Computed values

Cs2SrI2Cl2 (I4/mmm) by r2SCAN+rVV10 => energy above the hull (EAH) 22 meV/atom, cohesive energy 3.55 eV atom⁻¹, theoretical density 3.73 g/cc, spin-orbit-corrected formation energy per atom -2.256 eV atom⁻¹